- MgTaO3 (Pbcn): r²SCAN volume 11.0 Å³/atom
- TiOs3O8 (P2): PBEsol bulk modulus 263 GPa
- alpha-aluminium phosphate: r²SCAN density 2.61 g/cm³, energy above competing phases -81 meV/atom, cohesive energy 5.92 eV/atom; vs experimental value: density = 2.56 g/cm³ (trigonal, single crystal, 298 K)
- cubic ZnCu$_2$O$_4$ (Fd$\bar{3}$m): r²SCAN+U largest atomic moment 1.01 μB, magnetisation 0.66 T, lead of parallel spins over the best other order 9 meV per magnetic atom